r²SCAN+rVV10 run on Mo(110), with half a layer of O in threefold hollows (2×1), surface O atom (bonded to 3 Mo, and to Si of the adsorbate; 0.3 Å above the adsorbate-free surface's top heavy atom) beside reacted SiMe3(OMe) (split into C3H9Si (on O) and CH3O (on Mo)), coverage 0.89 per nm² (remark: other products may be lower) finished: O-Mo bond length (min) = 2.14 Å, largest bonded O–Mo distance = 2.25 Å, O–Si(ads) bond length = 1.71 Å
DFT-r2SCAN run on amorphous InGaZnO4 generated with a cooling rate of 3 K/ps, O atom (bonded to 2 In and 1 Zn; 3.05 Å from the defect) at an O vacancy holding one H (charge +1; as H on metal; the missing O was bonded to 2 Ga and 1 Zn; nearest metals Ga at 1.7 Å, Zn at 1.8 Å, Ga at 2.1 Å, Zn at 3.6 Å and In at 3.6 Å) (remark: not checked against measurements; a learned potential made the glass; includes a lasting rearrangement of the glass; without the cell's charged background, about 0.2 eV higher per unit of positive charge; with the core hole its sign may differ) finished: O 1s BE shift (initial state only) vs. mean O BE of the defect-free film = -0.47 eV, O 1s binding energy shift without final-state effects, relative to the same atom in the absence of the defect = 0.14 eV
r²SCAN+rVV10 run on vacuum-separated HfO2 (001) slab containing 6 cation planes and constructed from the antipolar orthorhombic structure (space group Pbca), HF adsorbed on both surfaces at 2 per 52 Å² each, indexed to lattice parameters 10.0, 5.2 and 5.0 Å (remark: not checked against measurements) finished: surface energy σ (mean of both faces, relative to the crystal and free HF at 0 K) = 0.6 J/m2, total energy referenced to the bulk monoclinic (P21/c) crystal and isolated HF molecules at T = 0 K = 185.2 meV per cation, parent-crystal ΔE vs. bulk monoclinic (P21/c) = 24.0 meV per cation, integral adsorption energy per HF, starting from the uncovered film (negative for exothermic uptake) = -2.621 eV
r²SCAN+rVV10 run on monoclinic (P21/c) Hf0.5Zr0.5O2 with Y on 12.5% of the cation sites and Ta on 12.5% of the cation sites, stress-free, one quasi-random Hf12Zr12Y4Ta4O64 cell finished: mass per unit volume = 7.949 g/cm^3, effective polar optical phonon frequency = 337 1/cm